First-principles data

We ran RPBE on the surface monovacancy on fcc Rh(110) (supercell enlarged to 160 sites, unreconstructed) (remark: the same calculation in r2SCAN missed its lab check on pure metals' adatoms) and found that its Em∥, migration barrier in the [-110] direction is 1.07 eV and its Em (⊥ [-110]) is 1.38 eV.
When the V_{Si} defect in IrSi (Pnma) is calculated with DFT (r2SCAN) (remark: this method missed its lab check on diffusion in compounds; the perfect crystal would probably distort at 0 K; a lower path may exist; the crystal distorts easily, so it may depend on the cell), the Em (∥ a) is 1.50 eV and the migration energy along the c axis is 1.50 eV.
When diffusion of the Co vacancy along the coincidence interface of Si-terminated CoSi2(111) with Si-terminated 3C-SiC(111) (9:13 lattice match, 13.9° rotation, strains of 1.5% and 1.5% in SiC) is calculated with RPBE (remark: the same calculation in r2SCAN missed its lab check; an idealized interface), the barrier height for diffusive migration along [-101] is 2.13 eV, the barrier height for diffusive migration along [1-21] is 2.13 eV, the lowest activation energy for migration along the boundary minus that in the bulk is -0.18 eV and the migration barrier in the easiest direction minus the bulk's, plus the segregation energy is -0.96 eV.
We ran DFT (PBEsol) on As migration by the interstitial mechanism in HfO2 (Pca21) (path: the lowest for long-range travel along one line, charge -1) (remark: not checked against measurements) and found that its diffusion barrier is 0.56 eV.
When diffusion of the Al interstitial or interstitialcy along the Σ7 (321)[-111] symmetric tilt grain boundary in diamond-cubic Si (charge +1) is calculated with DD-PBE0 (remark: not checked against measurements; no finite-size charge correction), the barrier height for diffusive migration along [-111] is 0.72 eV and the barrier height for diffusive migration along [1-45] is 0.72 eV.
We ran DFT (PBEsol) on the W adatom on Si-terminated W5Si3-type W5Si3(110) (ideal, unreconstructed surface) (remark: the same calculation in r2SCAN missed its lab check on pure metals' adatoms; its lowest form is W on Si's site plus Si adatom; a lower path may exist; another, rearranged cut of this plane is lower) and found that its Em∥, migration barrier in the [001] direction is 1.49 eV, its sum of formation and migration energies for diffusion along [001], stoichiometric composition at 300 °C is 2.77 eV, its energy of the saddle point for diffusion in the [001] direction with respect to the unreconstructed defect is 0.79 eV, its Em (⊥ [001]) is 1.51 eV, its Arrhenius activation energy for diffusion (formation + migration) at right angles to [001], stoichiometric material at 300 °C is 2.78 eV and its saddle-point energy for hopping across [001], referenced to the unreconstructed defect is 0.80 eV.
When Si migration by the interstitial mechanism in Mo2N (I41/amd) is calculated with RPBE on r2SCAN geometries (remark: not checked against measurements; the host's order may not be its lowest; the perfect host can distort, which makes this less sure; the ideal crystal is unstable in this method; a lower, rearranged form of the interstitial may be missing; a lower, disordered structure isn't counted), the Em in the (001) plane is 1.61 eV, the activation energy for migration in three dimensions is 2.05 eV and the formation energy of the highest transition state for Si migration, referenced to bulk Si is 4.61 eV.
When vacancy-mediated ruthenium diffusion in W (Pm-3n) (substituting for W, as a complex with a vacant W site) is calculated with optB86b-vdW on r2SCAN geometries (remark: not checked against measurements), the activation energy for migration in three dimensions is 2.96 eV, the energy of the highest solute–vacancy exchange transition state above the lowest-energy solute–vacancy pair is 2.94 eV and the binding energy of the solute–vacancy pair (positive values mean binding) is 0.17 eV.
We ran RPBE on diffusion of the Al vacancy along the Σ5 (210)[001] symmetric tilt grain boundary in CsCl-type RuAl (remark: not checked against measurements) and found that its barrier height for diffusive migration along [001] is 1.35 eV and its barrier height for diffusive migration along [1-20] is 2.54 eV.
We ran DFT (r2SCAN) on interstitial platinum (Pt_{i}) diffusion in WSi2 (I4/mmm) (remark: not checked against measurements) and found that its Em in the (001) plane is 3.71 eV and its upper bound on the migration barrier for three-dimensional diffusion is 4.14 eV.
We ran DFT (r2SCAN) on oxygen-vacancy-assisted migration of oxygen-site carbon in MgO (path: the lowest for long-range travel, charge 0) (remark: a change of spin could lower the barrier; not checked against measurements) and found that its diffusion barrier is 3.98 eV and its activation volume for migration (positive when the barrier increases with pressure) is 8.9 Å³.
We ran DFT (PBEsol) on zinc-vacancy-assisted migration of zinc-site aluminum in ZnO (path: the lowest for long-range travel within one plane, charge -1) (remark: not checked against measurements) and found that its diffusion barrier is 1.69 eV.
When interstitial sodium (Na_{i}) diffusion in CoSi2 (Fm-3m) is calculated with PBEsol on r2SCAN geometries (remark: not checked against measurements), the activation energy for migration in three dimensions is 2.40 eV and the formation energy of the highest transition state for Na migration, referenced to bulk Na is 5.39 eV.
We ran RPBE on Ca surface vacancy on C15 Al2Ca(100) (Ca-terminated) (without reconstruction, thermodynamically most stable termination) (remark: the same calculation in r2SCAN missed its lab check on pure metals' adatoms; this ideal face wouldn't be stable in equilibrium) and found that its migration energy barrier ΔEm for the slower of two perpendicular axes in the surface plane is 1.36 eV and its barrier height for defect migration along the faster of two perpendicular surface axes is 1.29 eV.
We ran optB86b-vdW on r2SCAN geometries on vacancy-mediated gallium diffusion in Al3Ti (I4/mmm) (substituting for Al, as a complex with a vacant Al site) (remark: not checked against measurements; a lower resting form in this method isn't counted; an upper bound; activation energies built on it missed their lab check) and found that its Em in the (001) plane is 0.78 eV, its upper bound on the migration barrier for three-dimensional diffusion is 1.10 eV and its energy of the highest solute–vacancy exchange transition state above the lowest-energy solute–vacancy pair is 0.65 eV.
We ran DFT (r2SCAN) on Al migration by the vacancy mechanism in Ti5Si3 (P63/mcm) (on Ti's site, paired with a vacancy of Ti) (remark: not checked against measurements; activation energies built on it missed their lab check) and found that its energy barrier for migration parallel to [001] is 2.62 eV, its upper bound on the migration barrier for three-dimensional diffusion is 3.00 eV and its energy of the highest solute–vacancy exchange transition state above the lowest-energy solute–vacancy pair is 1.93 eV.
We ran PBEsol on r2SCAN geometries on interstitial silicon (Si_{i}) diffusion in AlTi2N (P6_3/mmc) (remark: not checked against measurements) and found that its Em in the (001) plane is 0.36 eV, its upper bound on the migration barrier for three-dimensional diffusion is 6.92 eV and its formation energy of the highest transition state for Si migration, referenced to bulk Si is 1.72 eV.
When interstitial carbon (C_{i}) diffusion in ordered Hf0.5Zr0.5O2 (Pc) (an ordered alloy, path: the lowest for long-range travel along one line, charge +4) is calculated with hybrid DFT (HSE06) (remark: not checked against measurements), the diffusion barrier is 1.03 eV.
When the Mo_{i} defect in Mo3Si (Pm-3n) is calculated with DFT (PBEsol) (remark: the same calculation in r2SCAN missed its lab check on diffusion in compounds; its lowest form is Mo on Si's site plus Si interstitial), the diffusion barrier is 0.74 eV, the sum of defect formation energy and migration barrier, stoichiometric crystal at 300 °C is 8.29 eV and the migration barrier Em (reference: lowest metastable intermediate on the minimum-energy path) is 0.54 eV.
We ran PBEsol on r2SCAN geometries on vacancy-mediated magnesium diffusion in TaSi2 (P6_222) (substituting for Si, as a complex with a vacant Si site) (remark: not checked against measurements; activation energies built on it missed their lab check) and found that its energy barrier for migration parallel to [001] is 0.98 eV, its upper bound on the migration barrier for three-dimensional diffusion is 1.30 eV and its energy of the highest solute–vacancy exchange transition state above the lowest-energy solute–vacancy pair is 0.45 eV.
We ran DFT (r2SCAN) on diffusion of the Ni self-interstitial along the Σ7 (321)[-111] symmetric tilt grain boundary in CsCl-type NiAl (remark: not checked against measurements; may depend on the cell's width) and found that its barrier height for diffusive migration along [1-45] is 1.50 eV, its lowest activation energy for migration along the boundary minus that in the bulk is 0.33 eV and its migration barrier in the easiest direction minus the bulk's, plus the segregation energy is -3.00 eV.
When complex of one La atom on an Si site and one Si vacancy in LaSi2 (I4_1/amd) is calculated with DFT (r2SCAN) (remark: this method missed its lab check on diffusion in compounds; uses lower magnetic states in which it wasn't relaxed), the migration barrier in the basal plane is 2.71 eV, the sum of defect formation energy and basal-plane migration barrier, stoichiometric crystal at 300 °C is 7.19 eV, the basal-plane migration barrier relative to the lowest metastable state on the path is 1.87 eV, the migration energy along the c axis is 2.71 eV, the activation enthalpy for diffusion parallel to c, ΔHf + ΔHm, at stoichiometry and 300 °C is 7.19 eV and the migration energy along c, referenced to the lowest-energy metastable state on the migration path is 1.87 eV.
We ran DFT (r2SCAN) on vacancy-mediated cobalt diffusion in MoN (Pnma) (replacing molybdenum, paired with a molybdenum vacancy, with b < c < a) (remark: not checked against measurements; the perfect host can distort, which makes this less sure; activation energies built on it missed their lab check) and found that its energy barrier for migration parallel to [010] is 2.29 eV, its upper estimate of the hopping barrier for two-dimensional migration within the (100) plane is 2.57 eV and its energy of the highest solute–vacancy exchange transition state above the lowest-energy solute–vacancy pair is 1.09 eV.
We ran DFT (PBEsol) on the V_{Mo} defect in Mo (Im-3m) (remark: the same calculation in r2SCAN missed its lab check on diffusion in compounds, but not in pure metals) and found that its diffusion barrier is 1.25 eV and its activation energy of diffusion, formation plus migration is 4.27 eV.
We ran DFT (PBEsol) on interstitial manganese (Mn_{i}) diffusion in zinc blende Si0.5Ge0.5 (an ordered alloy, path: the lowest for long-range travel, charge +1) (remark: not checked against measurements) and found that its diffusion barrier is 0.54 eV, its activation volume for migration (positive when the barrier increases with pressure) is 6.6 Å³, its strain derivative of the migration barrier for biaxial strain in the (001) plane (tensile positive), minimum over orientations is -65 meV/%, its dE_m/dε for in-plane biaxial strain, (001) plane (ε > 0 in tension, max. over orientations) is -30 meV/%, its lower limit over orientations of the slope of hopping barrier versus tensile strain, uniaxial loading along [110] is -46 meV/% and its (∂Em/∂ε)_max over orientations, uniaxial stress along [110], tension positive is -13 meV/%.
When Pd-Al divacancy in PdAl (P213) is calculated with DFT (r2SCAN) (remark: this method missed its lab check on diffusion in compounds), the diffusion barrier is 0.79 eV and the sum of defect formation energy and migration barrier, stoichiometric crystal at 300 °C is 4.01 eV.
When V_AlV_Mo in Mo3Al8 (C2/m) (cell_angle_beta 101) is calculated with RPBE (remark: the same calculation in r2SCAN missed its lab check on diffusion in compounds; a lower path may exist; uses lower magnetic states in which it wasn't relaxed; the path runs obliquely to this direction), the Em (∥ a) is 3.46 eV, the total activation enthalpy of diffusion along [100], ΔHf + ΔHm, at stoichiometry and 300 °C is 6.26 eV and the Em (∥ a) from the lowest metastable minimum on the path is 3.09 eV.
When Cu migration by the vacancy mechanism in Al3Sc (Pm-3m) (on Al's site, paired with a vacancy of Al) is calculated with PBEsol on r2SCAN geometries (remark: not checked against measurements; activation energies built on it missed their lab check), the activation energy for migration in three dimensions is 1.10 eV and the energy of the highest solute–vacancy exchange transition state above the lowest-energy solute–vacancy pair is 1.10 eV.
When a single aluminum atom adsorbed on the Al/Zr-terminated (100) facet of Al3Zr in the L12 phase (without reconstruction, thermodynamically most stable termination) is calculated with DFT (PBEsol) (remark: the same calculation in r2SCAN missed its lab check on pure metals' adatoms), the Em is 0.39 eV and the activation energy Q for diffusion, formation plus migration, at exact stoichiometry and 300 °C is 1.44 eV.
When interstitial boron (B_{i}) diffusion in 3C-SiC (path: the lowest for long-range travel, charge +3) is calculated with DFT (r2SCAN) (remark: not checked against measurements), the diffusion barrier is 2.92 eV, the activation volume for migration (positive when the barrier increases with pressure) is 4.4 Å³, the strain derivative of the migration barrier for biaxial strain in the (001) plane (tensile positive), minimum over orientations is -105 meV/%, the dE_m/dε for in-plane biaxial strain, (001) plane (ε > 0 in tension, max. over orientations) is -67 meV/%, the lower limit over orientations of the slope of hopping barrier versus tensile strain, uniaxial loading along [110] is -158 meV/% and the (∂Em/∂ε)_max over orientations, uniaxial stress along [110], tension positive is 47 meV/%.
When vacancy-mediated silicon diffusion in AlTiN2 (I4_1/amd) (ordered compound, not a random alloy, X_N–V_N pair (X = migrating atom)) is calculated with DFT (r2SCAN) (remark: not checked against measurements; activation energies built on it missed their lab check), the activation energy for migration in three dimensions is 3.63 eV and the energy of the highest solute–vacancy exchange transition state above the lowest-energy solute–vacancy pair is 1.29 eV.
We ran hybrid DFT (HSE06) on interstitial tungsten (W_{i}) diffusion in C (Fd-3m) (path: the lowest for long-range travel, charge 0) and found that its diffusion barrier is 4.20 eV.